Simulation summary

When O-site P in IGZO in No. 10 (Ga and Zn ordered in rows, charge 0, spin 1/2, on the O site with 2 Ga and 2 Zn at a mean 2.03 Å, about Cs symmetry) is calculated with HSE06 hybrid DFT (remark: this charge is never the stable one), the N↑ − N↓ summed over all Ga atoms is 0.01 electrons, the N↑ − N↓ summed over all In atoms is 0.00 electrons, the N↑ − N↓ summed over all O atoms is 0.31 electrons, the N↑ − N↓ summed over all P atoms is 0.58 electrons and the N↑ − N↓ summed over all Zn atoms is 0.10 electrons.
We ran r²SCAN on HSE06 geometries on Zn on Ga's site in β-Ga2O3 in C2/m (charge +1, spin 1, on the Ga site with 4 O at a mean 1.84 Å, about Cs symmetry) and found that its N↑ − N↓ summed over all Ga atoms is -0.05 electrons, its N↑ − N↓ summed over all O atoms is 2.03 electrons and its N↑ − N↓ summed over all Zn atoms is 0.02 electrons.